Computed values

Compound, Symmetry, Method, "Resistivity × MFP, worst axis [×10⁻¹⁶ Ω m²]"
Ag3MgSc2, #123, DFT (r2SCAN), 11.4
Ga4Ru5Mo, #123, DFT (r2SCAN), 23.9
CuIrY, #74, DFT (r2SCAN), 17.8
In4Pd2Mg3, #12, DFT (r2SCAN), 20.1
VNb2TaN, #123, DFT (r2SCAN), 16.4
W4Cr9, R-3m, DFT (r2SCAN), 27.5
Sn2Au4MgSr, #166, DFT (r2SCAN), 43.2
Cu6Ba2As5, #139, DFT (r2SCAN), 40.5
ZnPt12Y3, #123, DFT (r2SCAN), 25.1
AlCu3Pt12, #123, DFT (r2SCAN), 9.87
FeMnSc2Ge2, #72, DFT (r2SCAN), 87.7
PdNb2Ti, #99, DFT (r2SCAN), 17.0